DFT results

## underdense amorphous InGaZnO4 of density 5.24 g/cm³, In atom (neighbours O at 2.08, 2.09, 2.16 and 2.16 Å; H at 1.87 Å; nearest metal Ga at 3.17 Å; 1.87 Å from the defect) at an O vacancy holding one H (charge +1; as H on metal; the missing O was bonded to 2 In and 1 Ga; nearest metals In at 2.0 Å, Ga at 2.0 Å, In at 2.1 Å, Ga at 3.0 Å and In at 3.5 Å)
HSE06 on r2SCAN geometries results
remark: such values missed their lab check, which had only other elements; a learned potential made the glass; the sign means little, as η is near 1
nuclear quadrupole interaction constant C_Q(¹¹⁵In): -280 MHz
η_Q: 0.92